Ru2Al3 (I4/mmm, #139), interstitial S (S_i), under 1 bar each of H2S and H2, if no compound forms
functional: PBEsol on rescaled r2SCAN geometries
remark: not checked against measurements
log10 of the sulfur solubility (atoms per host atom) at 100 °C: -31.8
log10 of the sulfur solubility (atoms per host atom) at 400 °C: -19.1
log10 of the sulfur solubility (atoms per host atom) at 800 °C: -13.1

Pt (Fm-3m), S trapped at a vacancy, vacancies in equilibrium, under 1 bar of S2, if no compound forms
functional: r2SCAN meta-GGA
remark: not checked against measurements; run without spin, though r2SCAN would give the crystal moments
log10 of the sulfur solubility (atoms per host atom) at 100 °C: -11.3
log10 of the sulfur solubility (atoms per host atom) at 400 °C: -7.9
log10 of the sulfur solubility (atoms per host atom) at 800 °C: -6.3

ruthenia (P42/mnm, #136), interstitial S (S_i), under 1 bar of S2, if no compound forms
functional: PBEsol on rescaled r2SCAN geometries
remark: not checked against measurements; run without spin, though r2SCAN would give the crystal moments
log10 of the sulfur solubility (atoms per host atom) at 100 °C: -47.0
log10 of the sulfur solubility (atoms per host atom) at 400 °C: -28.5
log10 of the sulfur solubility (atoms per host atom) at 800 °C: -20.0